{"formula": "RuPSe", "sg": "P21/c", "case": "Cl on Se's site", "xc": "r2SCAN with HSE06 band edges", "charge-state transition level (+/0) referenced to the VBM [eV]": 0.45, "charge-state transition level (+/0) under the CBM [eV]": 0.36, "charge-state transition level (0/-) referenced to the VBM [eV]": 0.71, "charge-state transition level (0/-) under the CBM [eV]": 0.11}
{"formula": "zinc-blende Si0.5Ge0.5", "case": "silicon-site phosphorus neighboring a germanium vacancy defect, chemically ordered alloy", "xc": "HSE06", "remark": "P_Si–v_Ge(-2) can rearrange into a lower defect; P_Si(+1) can rearrange into a lower defect; v_Ge(-3) can rearrange into a lower defect", "binding energy Eb (> 0 is attractive) for P_{Si}[+] + Vac_{Ge}[3-] ⇌ (P_{Si}–Vac_{Ge})[2-] [eV]": 1.59}
{"formula": "CuAlP2Se6", "sg": "R3", "case": "selenium-site chlorine, Wyckoff position 9b at (0.01, 0.35, 0.15), most favourable chemical potential limit for the defect", "xc": "r2SCAN+rVV10 with HSE06 band edges", "defect formation energy E^f for a mid-gap Fermi level [eV]": 1.06}
{"formula": "HfO2 (hafnium oxide)", "case": "Ti_{i} migration, polar orthorhombic, q=+2, unpaired electrons: 2", "xc": "RPA+ on HSE06's orbitals", "remark": "r2SCAN's barrier changed by +0.40 eV from the smaller supercell to the larger, so it may not be converged in the cell's size; If the spin changes on the way, to 0 unpaired electrons, the barrier in r2SCAN could be as low as 2.57 eV; In earlier runs, with structures that HSE06 relaxed itself, its barrier was 2.74 eV, so r2SCAN's may not suit this or the later methods; this method missed its lab check", "barrier height for migration in the [0 0 1] direction [eV]": 2.83}